Computed values

r2SCAN-D4/SMD//B3LYP-D4 with 12 explicit outer waters predicts that [MoO₄]²⁻(aq) + C₃H₄O₄(aq) ⇌ [MoO₃(C₃H₂O₄)(H₂O)]²⁻(aq) (ligand, in any protonation state: malonate) (remark: not checked against measurements, and ωB97M-V/SMD's mean absolute error on binding constants is 1.8 log units) has a log K value for the reaction at 25 °C of 4.1.

PBE0-D3(BJ)/SMD//B3LYP-D4 with 12 explicit outer waters predicts that the aqueous 1:1 reaction between [Sn(OH)₆]²⁻ and neutral C₃H₄O₄ yielding [Sn(C₃H₂O₄)(OH)₄]²⁻ with loss of 2 H₂O (ligand, in any protonation state: malonate) (remark: not checked against measurements, and ωB97M-V/SMD's mean absolute error on binding constants is 1.8 log units) has a log K value for the reaction at 25 °C of 11.1.

PBE0-D3(BJ)/SMD//B3LYP-D4 with 12 explicit outer waters gives the aqueous equilibrium [WO2(OH)2(H2O)2] + C6H5NO2 ⇌ [WO2(C6H4NO2)(OH)(H2O)] + 2 H2O (ligand, in any protonation state: picolinate) (remark: not checked against measurements, and ωB97M-V/SMD's mean absolute error on binding constants is 1.8 log units) a log K value for the reaction at 25 °C of 2.3.

r2SCAN-D4/SMD//B3LYP-D4 with no outer waters and a literature proton hydration energy predicts that the aqueous-phase ligand substitution step [PtCl₅(OH)]²⁻ + H⁺ + Cl⁻ ⇄ [PtCl₆]²⁻ + H₂O (remark: not checked against measurements, and ωB97M-V/SMD's mean absolute error on binding constants is 8.1 log units) has a log K value for the reaction at 25 °C of 12.6.

ωB97M-V/C-PCM//B3LYP-D4 with no outer waters predicts that the aqueous equilibrium [Ta(C2H3O2)(OH)4(H2O)] + C2H4O2 ⇌ [Ta(C2H3O2)2(OH)3] + 2 H2O (ligand, in any protonation state: acetate) (remark: not checked against measurements, and ωB97M-V/SMD's mean absolute error on binding constants is 8.1 log units) has a log K value for the reaction at 25 °C of 1.2.

ωB97M-V/SMD//B3LYP-D4 with no outer waters predicts that the aqueous equilibrium [GeF4(OH)2]²⁻ + HF ⇌ [GeF5(OH)]²⁻ + H2O (remark: not checked against measurements, and ωB97M-V/SMD's mean absolute error on binding constants is 8.1 log units) has a log K value for the reaction at 25 °C of 9.4 and a standard Gibbs free energy of reaction at 25 °C of -53.8 kJ/mol.

ωB97M-V/SMD//B3LYP-D4 with no outer waters predicts that the reaction [Ti(OH)₄(H₂O)₂] + C₅H₈O₂ ⇌ [Ti(C₅H₇O₂)(OH)₃(H₂O)] + 2 H₂O in aqueous solution (ligand, in any protonation state: acetylacetonate) (remark: not checked against measurements, and ωB97M-V/SMD's mean absolute error on binding constants is 8.1 log units) has a log K value for the reaction at 25 °C of 8.3 and a standard Gibbs free energy of reaction at 25 °C of -47.3 kJ/mol.

ωB97M-V/C-PCM//B3LYP-D4 with no outer waters gives the aqueous equilibrium [MoO3(OH)]⁻ + H2O2 ⇌ [MoO2(O2)(OH)]⁻ + H2O (ligand, in any protonation state: peroxide) (remark: not checked against measurements, and ωB97M-V/SMD's mean absolute error on binding constants is 8.1 log units) a log K value for the reaction at 25 °C of 5.3.

DLPNO-CCSD(T)/CBS//B3LYP-D4 plus ωB97M-V/SMD solvation with no outer waters gives the aqueous equilibrium [MoO3(OH)]⁻ + HF ⇌ [MoO3F(H2O)]⁻ (remark: not checked against measurements, and ωB97M-V/SMD's mean absolute error on binding constants is 8.1 log units) a log K value for the reaction at 25 °C of 2.4.

PBE0-D3(BJ)/SMD//B3LYP-D4 with no outer waters gives the aqueous equilibrium [TaO(OH)4(H2O)]⁻ + C2H5NO2 ⇌ [TaO(C2H4NO2)(OH)3]⁻ + 2 H2O (ligand, in any protonation state: glycinate) (remark: not checked against measurements, and ωB97M-V/SMD's mean absolute error on binding constants is 8.1 log units) a log K value for the reaction at 25 °C of 6.8.

DLPNO-CCSD(T)/CBS//B3LYP-D4 plus ωB97M-V/SMD solvation with no outer waters predicts that the aqueous equilibrium [NbO(OH)4(H2O)]⁻ + HF ⇌ [NbOF(OH)3(H2O)]⁻ + H2O (remark: not checked against measurements, and ωB97M-V/SMD's mean absolute error on binding constants is 8.1 log units) has a log K value for the reaction at 25 °C of 11.2.

DLPNO-CCSD(T)/CBS//B3LYP-D4 plus ωB97M-V/SMD solvation with no outer waters gives the formation of [SnF₂(OH)₄]²⁻ from [SnF(OH)₅]²⁻ and HF in aqueous solution with release of H₂O (remark: not checked against measurements, and ωB97M-V/SMD's mean absolute error on binding constants is 8.1 log units) a log K value for the reaction at 25 °C of 10.2.

ωB97M-V/SMD//B3LYP-D4 with 12 explicit outer waters predicts that the reaction [HfF(OH)₃(H₂O)₃] + HF ⇌ [HfF₂(OH)₂(H₂O)₂] + 2 H₂O in aqueous solution (remark: not checked against measurements, and ωB97M-V/SMD's mean absolute error on binding constants is 1.8 log units) has a log K value for the reaction at 25 °C of 6.7 and a standard Gibbs free energy of reaction at 25 °C of -38.0 kJ/mol.

DLPNO-CCSD(T)/CBS//B3LYP-D4 plus ωB97M-V/SMD solvation with no outer waters gives the aqueous equilibrium [MoO4]²⁻ + H2O2 ⇌ [MoO3(O2)]²⁻ + H2O (ligand, in any protonation state: peroxide) (remark: not checked against measurements, and ωB97M-V/SMD's mean absolute error on binding constants is 8.1 log units) a log K value for the reaction at 25 °C of 3.8.

ωB97M-V/C-PCM//B3LYP-D4 with no outer waters gives the reaction of [MoO₃(OH)]⁻ with C₂H₅NO₂ in water to give [MoO₃(C₂H₄NO₂)]⁻ and H₂O (ligand, in any protonation state: acetohydroxamate) (remark: not checked against measurements, and ωB97M-V/SMD's mean absolute error on binding constants is 8.1 log units) a log K value for the reaction at 25 °C of 1.9.

ωB97M-V/SMD//B3LYP-D4 with 12 explicit outer waters gives the aqueous equilibrium [VOF(OH)2] + HF + H2O ⇌ [VOF2(OH)(H2O)2] (remark: not checked against measurements, and ωB97M-V/SMD's mean absolute error on binding constants is 1.8 log units; a species often fell apart among outer waters; a species may have a lower form) a log K value for the reaction at 25 °C of 1.9 and a standard Gibbs free energy of reaction at 25 °C of -10.7 kJ/mol.

ωB97M-V/SMD//B3LYP-D4 with 12 explicit outer waters gives the reaction of [TaO(OH)₃(H₂O)₂] with HF in water to give [TaF(OH)₄(H₂O)] and H₂O (remark: not checked against measurements, and ωB97M-V/SMD's mean absolute error on binding constants is 1.8 log units) a log K value for the reaction at 25 °C of 6.5 and a standard Gibbs free energy of reaction at 25 °C of -37.2 kJ/mol.

ωB97M-V/SMD//B3LYP-D4 with 12 explicit outer waters plus a DLPNO-CCSD(T) correction found without them predicts that the reaction [Hf(OH)₄(H₂O)₂] + C₅H₈O₂ ⇌ [Hf(C₅H₇O₂)(OH)₃(H₂O)] + 2 H₂O in aqueous solution (ligand, in any protonation state: acetylacetonate) (remark: not checked against measurements, and ωB97M-V/SMD's mean absolute error on binding constants is 1.8 log units) has a log K value for the reaction at 25 °C of 6.4.

ωB97M-V/SMD//B3LYP-D4 with no outer waters predicts that the reaction [WO(O₂)(OH)₂(H₂O)₂] + H₂O₂ ⇌ [WO(O₂)₂(H₂O)₂] + 2 H₂O in aqueous solution (ligand, in any protonation state: peroxide) (remark: not checked against measurements, and ωB97M-V/SMD's mean absolute error on binding constants is 8.1 log units) has a log K value for the reaction at 25 °C of 2.4 and a standard Gibbs free energy of reaction at 25 °C of -13.9 kJ/mol.

PBE0-D3(BJ)/SMD//B3LYP-D4 with 12 explicit outer waters gives the formation of [MoO₂(C₆H₅O₇)(OH)]²⁻ from [MoO₄]²⁻ and C₆H₈O₇ in aqueous solution with release of H₂O (ligand, in any protonation state: citrate) (remark: not checked against measurements, and ωB97M-V/SMD's mean absolute error on binding constants is 1.8 log units) a log K value for the reaction at 25 °C of 4.6.

PBE0-D3(BJ)/SMD//B3LYP-D4 with 12 explicit outer waters predicts that the reaction of [VO₂(OH)₂]⁻ with H₃PO₄ in water to give [VO₂(H₂PO₄)(OH)]⁻ and H₂O (ligand, in any protonation state: phosphate) (remark: not checked against measurements, and ωB97M-V/SMD's mean absolute error on binding constants is 1.8 log units) has a log K value for the reaction at 25 °C of 2.7.

r2SCAN-D4/SMD//B3LYP-D4 with 12 explicit outer waters predicts that the reaction [Ti(OH)₄(H₂O)₂] + C₅H₂F₆O₂ ⇌ [Ti(C₅HF₆O₂)(OH)₃(H₂O)] + 2 H₂O in aqueous solution (ligand, in any protonation state: hexafluoroacetylacetonate) (remark: not checked against measurements, and ωB97M-V/SMD's mean absolute error on binding constants is 1.8 log units) has a log K value for the reaction at 25 °C of 14.5.

DLPNO-CCSD(T)/CBS//B3LYP-D4 plus ωB97M-V/SMD solvation with no outer waters predicts that the reaction of [VOF₃(OH)(H₂O)]⁻ with HF in water to give [VOF₄(H₂O)]⁻ and H₂O (remark: not checked against measurements, and ωB97M-V/SMD's mean absolute error on binding constants is 8.1 log units) has a log K value for the reaction at 25 °C of 6.3.

LC-ωPBE-D3(BJ)/SMD//B3LYP-D4 with no outer waters gives MoO(OH)₃(H₂O) + HF = MoOF(OH)₂(H₂O)₂ (aqueous) (remark: not checked against measurements, and ωB97M-V/SMD's mean absolute error on binding constants is 8.1 log units) a log K value for the reaction at 25 °C of 6.0.

r2SCAN-D4/SMD//B3LYP-D4 with no outer waters predicts that the aqueous equilibrium [CrO2F(OH)] + HF ⇌ [CrO2F2] + H2O (remark: not checked against measurements, and ωB97M-V/SMD's mean absolute error on binding constants is 8.1 log units) has a log K value for the reaction at 25 °C of -1.6.

ωB97M-V/SMD//B3LYP-D4 with 12 explicit outer waters gives the aqueous equilibrium [MoO3(OH)]⁻ + H3PO4 + H2O ⇌ [MoO2(HPO4)(OH)(H2O)2]⁻ (ligand, in any protonation state: phosphate) (remark: not checked against measurements, and ωB97M-V/SMD's mean absolute error on binding constants is 1.8 log units) a log K value for the reaction at 25 °C of 1.5 and a standard Gibbs free energy of reaction at 25 °C of -8.8 kJ/mol.

LC-ωPBE-D3(BJ)/SMD//B3LYP-D4 with no outer waters predicts that the reaction of [SiO(OH)₃]⁻ with C₃H₆O₃ in water to give [Si(C₃H₄O₃)(OH)₃]⁻ and H₂O (ligand, in any protonation state: L-lactate) (remark: not checked against measurements, and ωB97M-V/SMD's mean absolute error on binding constants is 8.1 log units) has a log K value for the reaction at 25 °C of 10.6.

PBE0-D3(BJ)/SMD//B3LYP-D4 with no outer waters gives the reaction of [Ge(OH)₅]⁻ with C₂H₄O₂ in water to give [Ge(C₂H₃O₂)(OH)₄]⁻ and H₂O (ligand, in any protonation state: acetate) (remark: not checked against measurements, and ωB97M-V/SMD's mean absolute error on binding constants is 8.1 log units) a log K value for the reaction at 25 °C of 5.4.

PBE0-D3(BJ)/SMD//B3LYP-D4 with no outer waters gives the aqueous equilibrium [Ta(HPO4)(OH)3(H2O)2] + H3PO4 ⇌ [Ta(H2PO4)2(OH)3(H2O)] + H2O (ligand, in any protonation state: phosphate) (remark: not checked against measurements, and ωB97M-V/SMD's mean absolute error on binding constants is 8.1 log units) a log K value for the reaction at 25 °C of 9.1.

PBE0-D3(BJ)/SMD//B3LYP-D4 with 12 explicit outer waters gives the aqueous equilibrium [SiO2(OH)2]²⁻ + C4H6O6 ⇌ [Si(C4H3O6)(OH)3]²⁻ + H2O (ligand, in any protonation state: L-tartrate) (remark: not checked against measurements, and ωB97M-V/SMD's mean absolute error on binding constants is 1.8 log units) a log K value for the reaction at 25 °C of 15.6.

ωB97M-V/SMD//B3LYP-D4 with 12 explicit outer waters plus a DLPNO-CCSD(T) correction found without them predicts that the aqueous equilibrium [Ta(O2)2(OH)2(H2O)]⁻ + H2O2 ⇌ [Ta(O2)3(H2O)2]⁻ + H2O (ligand, in any protonation state: peroxide) (remark: not checked against measurements, and ωB97M-V/SMD's mean absolute error on binding constants is 1.8 log units) has a log K value for the reaction at 25 °C of 5.6.

r2SCAN-D4/SMD//B3LYP-D4 with no outer waters gives the reaction of [Ru(HO₂)(OH)₃(H₂O)₂] with H₂O₂ in water to give [Ru(HO₂)₂(OH)₂(H₂O)₂] and H₂O (ligand, in any protonation state: peroxide) (remark: not checked against measurements, and ωB97M-V/SMD's mean absolute error on binding constants is 8.1 log units) a log K value for the reaction at 25 °C of 5.5.